The (110) surface of Sc2IrCo in Fm-3m (8.9 Å film) was studied in HISS (remark: doubtful: it includes the strain energy of another functional's geometry), where its E$_{surf}$ equals 1.94 J m-2.

Within DFT (PBEsol), the (101) facet of NbSc$_{2}$Si$_{2}$ in P4/mbm, tetragonal (d$_{slab}$ = 13.0 Å) is found to have an electronic density of states near the Fermi level (within about 0.2 eV) of 0.844 states/eV per atom.

The (010) facet of In$_{5}$P$_{2}$Sb$_{3}$ in Immm, orthorhombic (d$_{slab}$ = 5.8 Å) was studied in HSE06 hybrid DFT (remark: doubtful: it includes the strain energy of another functional's geometry), where its E$_{surf}$ equals 0.27 J m-2.

Within HSE06 hybrid DFT, HfV2P in Cmcm is found to have an electronic density of states near the Fermi level (within about 0.4 eV) of 0.351 states/eV per atom.

Within HSE06 hybrid DFT, a neutral Ga-on-Sb antisite (site 1 of 5) in Al$_{3}$Ga$_{3}$AsSb$_{5}$ in P3m1, trigonal (36-atom supercell) (remark: doubtful: the moment doesn't fit the electron count, so bands are partly filled on this k-mesh) is found to have a calculated energy separation between the highest filled and lowest empty states of 0.000 eV, a total spin magnetic moment of the cell of 1 μB and a largest single-site spin moment (m$_{max}$) of 0.113 μB.

Within PBE0-1/3, S on the P site (site 2 of 5) in AlIn$_{6}$P$_{5}$Sb$_{2}$ in R3m, rhombohedral (20% S substitution) (remark: doubtful: the moment doesn't fit the electron count, so bands are partly filled on this k-mesh) is found to have a calculated energy separation between the highest filled and lowest empty states of 0.000 eV, a total spin magnetic moment of the cell of 0.778 μB and a largest single-site spin moment (m$_{max}$) of 0.160 μB.

P substituting for N in CaLa2SnN in P2/m (1 in 6) was studied in DFT (PBEsol), where its substitution energy E$_{sub}$ equals 1.45 eV.

Within vdW-DF3-opt1, CuPd$_{2}$Hf in I4/mmm, tetragonal is found to have an electronic density of states near the Fermi level (within about 0.2 eV) of 0.372 states/eV per atom and an average v$_{F}$ of 5.444 10⁵ m/s.